Simulation summary

Compound & Space group & Functional & Remark & Total energy with respect to the P$\bar{6}$-ordered phase [meV atom⁻¹] \\
\hline
Al$_{3}$NiCoIrZr$_{3}$ & #190 & vdW-DF-C09 & doubtful: it includes the strain energy of another functional's geometry & 6.353 \\